Simulation summary

CoPd5Ge2Si (space group Pm, #6); PBE; mean distance from the Co site to its 13 nearest neighbours: 2.835 Å